Compound; Case; Functional; Remark; Transition level above valence band of orthorhombic Hf0.5Zr0.5O2 (0/-1) [eV]; Transition level above valence band of orthorhombic Hf0.5Zr0.5O2 (-1/-2) [eV]
interface-adjacent O vacancy for o-Hf0.5Zr0.5O2(100) on a-SiO2; 1.8 Å beyond interface 2, inside orthorhombic Hf0.5Zr0.5O2; HISS; "one site in one model; a metastable level in HSE06; the same calculation in HSE06 missed its lab check"; 5.80; 5.73